DFT results

According to r2SCAN+rVV10, the (010) surface of MgHg2Te3 in Cc (ending in Hg2Te2 over MgHgTe2 and, on the other side, ending in MgHgTe2 over MgHgTe2) has a mean surface energy γ of 0.30 J/m2 and an average isotropic surface stress (positive = tensile) of 0.3 N/m.